AgCu₃Al₃ [R3m, rhombohedral]; MACE-MPA-0 (machine-learned potential) (remark: without LO-TO splitting); maximum zone-center phonon frequency (no LO-TO splitting): 285 cm^-1